Calculations on CaCuSb in P63/mmc with the study of doping limits (r2SCAN, against HSE06's band edges) yield an upper limit of the Fermi level under n-type doping, measured down from the CBM of 0.471 eV and a p-type Fermi-level pinning energy above the valence-band maximum of -1.59 eV.

With the study of doping limits (r2SCAN+rVV10, against HSE06's band edges), we obtain for MgHgTe₂ (magnesium mercury telluride) in #160 an upper limit of the Fermi level under n-type doping, measured down from the CBM of -0.29 eV, a p-type Fermi-level pinning energy above the valence-band maximum of 0.04 eV and a doping limit (lesser of n-type and p-type) of -0.29 eV.

With the study of doping limits (r2SCAN+rVV10, against HSE06's band edges), we obtain for Cd₄Te₃Se in #25 an upper limit of the Fermi level under n-type doping, measured down from the CBM of -0.47 eV, a p-type Fermi-level pinning energy above the valence-band maximum of -0.21 eV and a doping limit (lesser of n-type and p-type) of -0.47 eV.

Calculations on chalcopyrite AgGaTe₂ with the study of doping limits (r2SCAN+rVV10, against HSE06's band edges) yield an upper limit of the Fermi level under n-type doping, measured down from the CBM of 0.53 eV, a p-type Fermi-level pinning energy above the valence-band maximum of -0.29 eV and a doping limit (lesser of n-type and p-type) of -0.29 eV.